| formula | case | functional | remark | k_stretch(F–C) for the nearest C [eV/Å²] | k_stretch(F–Si) for the nearest Si [eV/Å²] | radial F–C force constant kr (2nd closest neighbouring C atom) [eV/Å²] | F–Si stretching force constant for the 2nd to 3rd nearest Si atoms [eV/Å²] |
|---|---|---|---|---|---|---|---|
| 4H-silicon carbide | F in an interstitial position (F_{i}), 4H, q = +1 | r2SCAN | rough, as an atom is too loosely held to be harmonic | 10.0 | 11.6 | 6.6 | 3.2 |